Pt2 Se3 Tl1 [P-3m1] / HSE06 + spin-orbit coupling / intrinsic conductivity per unit relaxation time (σ/τ) at T = 600 K: 0.0019 ×10¹⁸ per Ω m s / intrinsic conductivity per unit relaxation time (σ/τ) at T = 900 K: 0.070 ×10¹⁸ per Ω m s
defect chalcopyrite CdIn2Te4 / HSE06 + spin-orbit coupling / intrinsic conductivity per unit relaxation time (σ/τ) at T = 900 K: 0.00062 ×10¹⁸ per Ω m s
Cu3 Se1 Ta1 Te3 [R3m] / r²SCAN + spin-orbit coupling (remark: The undoped crystal's own electrons and holes change the coefficient by 10 μV/K or more up to 10¹⁸ per cm³ at 900 K, and the second set's often at heavier doping and lower temperature too. Those values hang on the gap, and on giving electrons and holes the same relaxation time. r2SCAN usually makes a gap too narrow. HSE06 gives these bands a gap of 1.60 eV) / a-axis electrical conductivity per relaxation time σ/τ of the undoped material at 600 K: 8.7e-05 ×10¹⁸ per Ω m s / a-axis electrical conductivity per relaxation time σ/τ of the undoped material at 900 K: 0.0065 ×10¹⁸ per Ω m s / intrinsic σ/τ along c at 600 K: 6.8e-05 ×10¹⁸ per Ω m s / intrinsic σ/τ along c at 900 K: 0.0056 ×10¹⁸ per Ω m s
CaSn2Se3 [Immm] / HSE06 + spin-orbit coupling / intrinsic conductivity per unit relaxation time (σ/τ) at T = 600 K: 0.0052 ×10¹⁸ per Ω m s / intrinsic conductivity per unit relaxation time (σ/τ) at T = 900 K: 0.10 ×10¹⁸ per Ω m s
Au1 Br1 [P42/ncm] / r²SCAN + spin-orbit coupling / a-axis electrical conductivity per relaxation time σ/τ of the undoped material at 900 K: 0.00032 ×10¹⁸ per Ω m s / intrinsic σ/τ along c at 900 K: 0.00013 ×10¹⁸ per Ω m s
Ga7 Te10 [R32] / r²SCAN + spin-orbit coupling (remark: The undoped crystal's own electrons and holes change the coefficient by 10 μV/K or more up to 10¹⁹ per cm³ at 900 K, and the second set's often at heavier doping and lower temperature too. Those values hang on the gap, and on giving electrons and holes the same relaxation time. r2SCAN usually makes a gap too narrow. In the DFT code and without spin-orbit coupling, HSE06 gives these bands a gap of 1.58 eV) / a-axis electrical conductivity per relaxation time σ/τ of the undoped material at 600 K: 0.00025 ×10¹⁸ per Ω m s / a-axis electrical conductivity per relaxation time σ/τ of the undoped material at 900 K: 0.011 ×10¹⁸ per Ω m s / intrinsic σ/τ along c at 600 K: 0.00048 ×10¹⁸ per Ω m s / intrinsic σ/τ along c at 900 K: 0.019 ×10¹⁸ per Ω m s
La1 P1 S1 [Pnma] / HSE06 + spin-orbit coupling / a-axis electrical conductivity per relaxation time σ/τ of the undoped material at 600 K: 0.0069 ×10¹⁸ per Ω m s / a-axis electrical conductivity per relaxation time σ/τ of the undoped material at 900 K: 0.12 ×10¹⁸ per Ω m s / σbb/τ at zero doping and T = 600 K: 0.0065 ×10¹⁸ per Ω m s / σbb/τ at zero doping and T = 900 K: 0.12 ×10¹⁸ per Ω m s / intrinsic σ/τ along c at 600 K: 0.0048 ×10¹⁸ per Ω m s / intrinsic σ/τ along c at 900 K: 0.083 ×10¹⁸ per Ω m s
La1 O2 Y1 [R-3m] / r²SCAN + spin-orbit coupling (remark: The undoped crystal's own electrons and holes change the coefficient by 10 μV/K or more up to 10²⁰ per cm³ at 300 K, up to 10²¹ at 600 K and up to 10²¹ at 900 K, and the second set's often at heavier doping and lower temperature too. Those values, of which some even have their sign reversed, hang on the overlap, and on giving electrons and holes the same relaxation time. r2SCAN can close a real gap. HSE06 gives these bands no gap) / a-axis electrical conductivity per relaxation time σ/τ of the undoped material at 300 K: 48 ×10¹⁸ per Ω m s / a-axis electrical conductivity per relaxation time σ/τ of the undoped material at 600 K: 62 ×10¹⁸ per Ω m s / a-axis electrical conductivity per relaxation time σ/τ of the undoped material at 900 K: 78 ×10¹⁸ per Ω m s / intrinsic σ/τ along c at 300 K: 9.7 ×10¹⁸ per Ω m s / intrinsic σ/τ along c at 600 K: 11 ×10¹⁸ per Ω m s / intrinsic σ/τ along c at 900 K: 13 ×10¹⁸ per Ω m s
Cd2Zn2Te3Se [C2] / HSE06 + spin-orbit coupling / intrinsic σ/τ along the most conductive axis at 900 K: 0.00027 ×10¹⁸ per Ω m s / relaxation-time-normalized conductivity at 900 K (undoped, second-highest principal value): 0.00026 ×10¹⁸ per Ω m s / undoped conductivity-to-relaxation-time ratio in the third most conductive principal direction at 900 K: 0.00025 ×10¹⁸ per Ω m s
Mo1 N3 Y1 [Ama2] / r²SCAN + spin-orbit coupling (remark: The undoped crystal's own electrons and holes change the coefficient by 10 μV/K or more up to 10¹⁸ per cm³ at 900 K, and the second set's often at heavier doping and lower temperature too. Those values hang on the gap, and on giving electrons and holes the same relaxation time. r2SCAN usually makes a gap too narrow. HSE06 gives these bands a gap of 1.98 eV) / intrinsic conductivity per unit relaxation time (σ/τ) at T = 600 K: 6.6e-05 ×10¹⁸ per Ω m s / intrinsic conductivity per unit relaxation time (σ/τ) at T = 900 K: 0.0065 ×10¹⁸ per Ω m s
Co1 Hf1 P1 [Pnma] / HSE06 + spin-orbit coupling / intrinsic conductivity per unit relaxation time (σ/τ) at T = 300 K: 18 ×10¹⁸ per Ω m s / intrinsic conductivity per unit relaxation time (σ/τ) at T = 600 K: 23 ×10¹⁸ per Ω m s / intrinsic conductivity per unit relaxation time (σ/τ) at T = 900 K: 30 ×10¹⁸ per Ω m s
RuGa2 [Fddd] / r²SCAN + spin-orbit coupling (remark: The undoped crystal's own electrons and holes change the coefficient by 10 μV/K or more up to 10¹⁹ per cm³ at 600 K and up to 10¹⁹ at 900 K, and the second set's often at heavier doping and lower temperature too. Those values hang on the gap, and on giving electrons and holes the same relaxation time. HSE06 gives these bands a gap of 0.59 eV) / a-axis electrical conductivity per relaxation time σ/τ of the undoped material at 300 K: 0.027 ×10¹⁸ per Ω m s / a-axis electrical conductivity per relaxation time σ/τ of the undoped material at 600 K: 0.86 ×10¹⁸ per Ω m s / a-axis electrical conductivity per relaxation time σ/τ of the undoped material at 900 K: 3.3 ×10¹⁸ per Ω m s / σbb/τ at zero doping and T = 300 K: 0.013 ×10¹⁸ per Ω m s / σbb/τ at zero doping and T = 600 K: 0.44 ×10¹⁸ per Ω m s / σbb/τ at zero doping and T = 900 K: 1.9 ×10¹⁸ per Ω m s
Al1 Ga7 Sb8 [F-43m] / r²SCAN + spin-orbit coupling (remark: The undoped crystal's own electrons and holes change the coefficient by 10 μV/K or more up to 10¹⁸ per cm³ at 600 K and up to 10¹⁹ at 900 K, and the second set's often at heavier doping and lower temperature too. Those values, of which some even have their sign reversed, hang on the gap, and on giving electrons and holes the same relaxation time. r2SCAN usually makes a gap too narrow. HSE06 gives these bands a gap of 0.76 eV) / intrinsic conductivity per unit relaxation time (σ/τ) at T = 300 K: 0.00062 ×10¹⁸ per Ω m s / intrinsic conductivity per unit relaxation time (σ/τ) at T = 600 K: 0.061 ×10¹⁸ per Ω m s / intrinsic conductivity per unit relaxation time (σ/τ) at T = 900 K: 0.46 ×10¹⁸ per Ω m s
Cu6TaVS8 [P-4m2] / r²SCAN + spin-orbit coupling (remark: The undoped crystal's own electrons and holes change the coefficient by 10 μV/K or more up to 10¹⁸ per cm³ at 900 K, and the second set's often at heavier doping and lower temperature too. Those values hang on the gap, and on giving electrons and holes the same relaxation time. r2SCAN usually makes a gap too narrow. HSE06 gives these bands a gap of 2.14 eV) / intrinsic conductivity per unit relaxation time (σ/τ) at T = 600 K: 3.3e-05 ×10¹⁸ per Ω m s / intrinsic conductivity per unit relaxation time (σ/τ) at T = 900 K: 0.0041 ×10¹⁸ per Ω m s
Au1 O3 Sb1 [C2/m] / HSE06 + spin-orbit coupling / undoped conductivity-to-relaxation-time ratio in the third most conductive principal direction at 300 K: 0.00021 ×10¹⁸ per Ω m s / undoped conductivity-to-relaxation-time ratio in the third most conductive principal direction at 600 K: 0.042 ×10¹⁸ per Ω m s / undoped conductivity-to-relaxation-time ratio in the third most conductive principal direction at 900 K: 0.31 ×10¹⁸ per Ω m s
Li5 Na1 Sn4 [R3m] / HSE06 + spin-orbit coupling / a-axis electrical conductivity per relaxation time σ/τ of the undoped material at 300 K: 180 ×10¹⁸ per Ω m s / a-axis electrical conductivity per relaxation time σ/τ of the undoped material at 600 K: 180 ×10¹⁸ per Ω m s / a-axis electrical conductivity per relaxation time σ/τ of the undoped material at 900 K: 190 ×10¹⁸ per Ω m s / intrinsic σ/τ along c at 300 K: 140 ×10¹⁸ per Ω m s / intrinsic σ/τ along c at 600 K: 130 ×10¹⁸ per Ω m s / intrinsic σ/τ along c at 900 K: 130 ×10¹⁸ per Ω m s